Simulation summary

Cu<sub>2</sub>SiTe<sub>3</sub> (Imm2, no. 44) | r2SCAN+rVV10 | density 5.81 g cm⁻³ | energy relative to competing phases 21 meV per atom | cohesive energy 3.52 eV atom⁻¹ | N(E<sub>F</sub>) 0.12 per eV per atom; vs observed: Cu2SiTe3 (cubic): density = 5.47 g/cm³ (possibly tetragonal)
Hf<sub>8</sub>PtMg<sub>15</sub>O<sub>32</sub> (P1, no. 1) | r2SCAN | V/N 13 Å3/atom
Co<sub>2</sub>Sr<sub>3</sub>O<sub>6</sub> (C2/c, no. 15) | r2SCAN+U | V/N 13 Å3/atom
CoFeTiGe (F-43m, no. 216), neutral Co monovacancy | r2SCAN | change in net magnetic moment per vacancy 1.83 Bohr magnetons